Calculated properties

Formula & System & Theory & Remark & Result \\
\hline
SiMe3F adsorbed on α-cristobalite SiO2(101) with 2.4 OSiMe3 and 2.4 OH per nm² & coverage 0.61 per nm², intact & ωB97M-V//r²SCAN+rVV10 & not checked against measurements; distant slab atoms move, so it may depend on the cell's size; one of several forms of this termination & E_ads (negative for stable adsorption) -0.51 eV \\
Zr(NEtMe)4 adsorbed on bare Si(100), with buckled dimers (p(2×2)) & coverage 0.42 per nm², intact & ωB97M-V//r²SCAN+rVV10 & the same calculation in r2SCAN+rVV10 missed its lab check; partly dissociated, with a bond stretched by over 18% & E_ads (negative for stable adsorption) -4.69 eV \\
CH2CHCCH adsorbed on the Mo(321) surface & - & r²SCAN+rVV10//rev-vdW-DF2 & the same calculation in rev-vdW-DF2 missed its lab check & adsorption energy (negative values indicate binding) -5.46 eV; ΔE_form (ref. CH4(g) and H2(g)) 2.17 eV \\
SiMe3(OH) adsorbed on bare α-Al2O3(0001) & coverage 0.73 per nm², intact & ωB97M-V//r²SCAN+rVV10 & not checked against measurements; at best metastable, as a reacted form is lower in r2SCAN+rVV10 & E_ads (negative for stable adsorption) -1.92 eV \\
AlCl3 on clean Si0.5Ge0.5(100), p(2×2) reconstruction with asymmetric (buckled) dimers & coverage 0.82 per nm², intact & ωB97M-V//r²SCAN+rVV10 & the same calculation in r2SCAN+rVV10 missed its lab check; one random arrangement of the alloy; counts from the monomer, though the vapour can be largely dimers & E_ads (negative for stable adsorption) -2.17 eV \\
MoF6 adsorbed on the W(110)(2×1)-O surface with O in threefold hollows at 1/2 ML & coverage 0.88 per nm², intact & vdW-DF2 & not checked against measurements; at best metastable, as a reacted form is lower in r2SCAN+rVV10 & E_ads (negative for stable adsorption) -1.56 eV \\
HBr adsorbed at the bare (110) facet of InP & coverage 0.68 per nm², intact & RPBE-D3//r²SCAN+rVV10 & the same calculation in r2SCAN+rVV10 missed its lab check; at best metastable, as a reacted form is lower in r2SCAN+rVV10 & E_ads (negative for stable adsorption) -0.32 eV \\
CH2CH2CH2CHCH ring adsorbed on Ni(111) & - & optB88-vdW//rev-vdW-DF2 & the same calculation in rev-vdW-DF2 missed its lab check & adsorption energy (negative values indicate binding) -1.09 eV; ΔE_form (ref. CH4(g) and H2(g)) 3.71 eV \\
Ru(chd)(CO)3 adsorbed on Ru(10-11) & chd: 1,3-cyclohexadiene & rev-vdW-DF2 & this method missed its lab check; some starts fell apart, so it may be short-lived & adsorption energy (negative values indicate binding) -4.48 eV; E_f (vs. Ru(s), CH4(g), H2O(g), H2(g)) 7.53 eV \\
HBr adsorbed on the clean Ti(0001) surface & coverage 0.84 per nm², intact & RPBE & the same calculation in r2SCAN+rVV10 missed its lab check; the slab's magnetism is unchecked; at best metastable, as a reacted form is lower in r2SCAN+rVV10 & E_ads (negative for stable adsorption) -0.03 eV \\
AlMe3 adsorbed on bare monoclinic HfO2(-111) & coverage 0.76 per nm², intact & RPA@PBEsol//r²SCAN+rVV10 & not checked against measurements; counts from the monomer, though the vapour can be largely dimers & E_ads (negative for stable adsorption) -2.10 eV \\
CO adsorbed on the Ir(211) surface & - & r²SCAN+rVV10//rev-vdW-DF2 & the same calculation in rev-vdW-DF2 missed its lab check & adsorption energy (negative values indicate binding) -2.71 eV; formation energy w.r.t. CH4(g) + H2O(g) + H2(g) 0.36 eV \\
octafluorocyclobutane adsorbed on β-Si3N4(0001) with 6.0 OH and 6.0 NH per nm² & coverage 0.67 per nm², intact & rev-vdW-DF2//r²SCAN+rVV10 & not checked against measurements; the surface is metastable, as it has a lower form & E_ads (negative for stable adsorption) -0.35 eV \\
NiCp(NO) adsorbed on Al/Ni-terminated NiAl(110) & - & optB88-vdW//rev-vdW-DF2 & the same calculation in rev-vdW-DF2 missed its lab check & adsorption energy (negative values indicate binding) -2.23 eV; formation energy relative to Ni(s), CH4(g), NH3(g), H2O(g) and H2(g) 6.89 eV \\
SiF3N(CH3)2 adsorbed on Si-terminated hexagonal MoSi2(10-11) & - & optB88-vdW//rev-vdW-DF2 & the same calculation in rev-vdW-DF2 missed its lab check & adsorption energy (negative values indicate binding) -0.64 eV; ΔE_form against gas-phase CH4, NH3, SiH4, HF and H2 -3.42 eV \\
Me2S adsorbed on bare Cu(111) & coverage 1.14 per nm², intact & rev-vdW-DF2 & the same calculation in r2SCAN+rVV10 missed its lab check & E_ads (negative for stable adsorption) -0.89 eV \\
TiN(111) with a full layer of O in place of the next N layer, with adsorbed SiH4 & coverage 1.08 per nm², intact & RPA@PBEsol//r²SCAN+rVV10 & not checked against measurements; an idealized termination & E_ads (negative for stable adsorption) -0.17 eV \\
MoCl5 adsorption complex on an isolated two-dimensional MoS2 single layer & coverage 0.72 per nm², intact & RPBE-D3//r²SCAN+rVV10 & not checked against measurements & E_ads (negative for stable adsorption) -0.57 eV \\
N2 adsorbed on the Co(0001) surface & - & r²SCAN+rVV10//rev-vdW-DF2 & the same calculation in rev-vdW-DF2 missed its lab check & adsorption energy (negative values indicate binding) -0.59 eV; ΔE_form (ref. NH3(g) and H2(g)) 1.40 eV \\
Ru(chd)(CO)3 adsorbed on Al-terminated RuAl(100) precovered with 4.3 C2H5 per nm² & 1.61 nm² cell, chd: 1,3-cyclohexadiene & rev-vdW-DF2 & this method missed its lab check on clean surfaces & adsorption energy (negative values indicate binding) -0.66 eV; change in E_ads with respect to the pristine surface (positive = less strongly bound) 0.59 eV \\
AsH3 adsorbed on bare anatase TiO2(101) & coverage 0.86 per nm², intact & r²SCAN+rVV10 & not checked against measurements & E_ads (negative for stable adsorption) -0.57 eV \\